## Pd3Ga (I4/mmm), neutral Pd vacancy
r²SCAN with the RPA's correction results
formation energy of a neutral Pd vacancy including the random phase approximation correction: 0.67 eV

## B2 HfCo (Pm-3m)
r2SCAN meta-GGA results
lowest energy change on exchanging the positions of two dissimilar atoms: 3.63 eV

## ScPtGe (Pnma, no. 62)
r2SCAN meta-GGA results
elongation of the equilibrium crystal habit: 1
flatness of the equilibrium crystal shape: 1.18
surface area fraction of the dominant form on the equilibrium crystal shape: 35 %
weighted surface energy of the Wulff shape: 1.451 J m-2
E_f of a 5 nm nanoparticle: -0.950 eV atom⁻¹
equilibrium crystal shape (ECS) sphericity Ψ: 0.95

## Fe₃Al₂Si (P3̄m1, no. 164), (101̄2)-oriented surface
r2SCAN meta-GGA results
vacuum work function: 4.4 eV

## CaLaCo₄Ge₄ (P4/mmm, no. 123)
r2SCAN meta-GGA results
bulk modulus: 96 GPa

## Co₂InSn (Fm3̄m, no. 225), (110)-oriented surface
BEEF-vdW, on RPBE's structures results
adsorption energy ΔE_O calculated with the BEEF-vdW functional: 0.06 eV

## ZrNbSb (Pnma, no. 62), (210)-oriented surface
r2SCAN meta-GGA results
vacuum work function: 4.0 eV

## ordered inverse spinel Zn₂TiO₄, point defect Mgᵢ
r²SCAN, against HSE06's band edges results
depth of the deepest CTL from the closest band edge: 0.62 eV

## Zr₅PdSb₃ (P6₃/mcm, no. 193), (112̄2)-oriented surface
r2SCAN meta-GGA results
surface energy σ: 1.4 J m-2

## BaGdO₃ (R3̄c, no. 167), point defect Fᵢ
r2SCAN meta-GGA results
remark: with one O atom pushed out of its site, with the framework broken
F–host binding energy for a single guest atom: 3.46 eV

## alpha-Ta₅Si₃ (I4/mcm, no. 140)
r2SCAN meta-GGA results
minimum over directions of the r2SCAN phonon-limited resistivity ρ at 300 K: 56.64 micro-ohm cm
ratio of the largest to the smallest principal resistivity calculated with r2SCAN: 1.54
phonon contribution to the resistivity at 77 K (Ziman formula, r2SCAN meta-GGA): 11.71 micro-ohm cm
temperature coefficient of resistivity (TCR) due to electron-phonon scattering at 300 K, calculated with r2SCAN: 0.366 % per K
τ_Drude (300 K, r2SCAN): 10.7 fs
ħω_p (r²SCAN): 2.49 eV

## ZnTiNb₂O₈ (C2/c, no. 15)
r2SCAN meta-GGA results
bulk modulus: 179 GPa